DFT results

crystal, case, method, remark, shortest bond from adsorbate Sc to surface Al [Å], shortest bond from adsorbate I to surface Sc [Å], longest Sc-I bond length within the adsorbate [Å]
ScI3 on Al/Sc-terminated Al3Sc(111) with 3.4 preadsorbed CH3CH(CH2)CH3 per nm², slab cell with a surface area of 1.16 nm², rev-vdW-DF2, "the layer rearranges into a higher form than its reference, and a lower one may exist", 2.87, 2.92, 2.80